{"compound": "InGaZnO4 with an amorphous structure", "system": "O atom (bonded to 1 In and 2 Ga; 2.81 Å from the defect) at an O vacancy (charge +2; the missing O was bonded to 1 In, 2 Ga and 1 Zn; nearest metals In at 2.3 Å, Zn at 2.3 Å, Ga at 2.4 Å, Ga at 2.7 Å and Ga at 2.9 Å)", "method": "r2SCAN", "remark": "not checked against measurements; a learned potential made the glass; includes a lasting rearrangement of the glass; without the cell's charged background, about 0.2 eV higher per unit of positive charge; with the core hole its sign may differ", "initial-state chemical shift of the O 1s binding energy from its mean in the defect-free film [eV]": -0.31, "initial-state O 1s core-level shift (CLS) from the same atom's binding energy in the pristine structure [eV]": 0.25}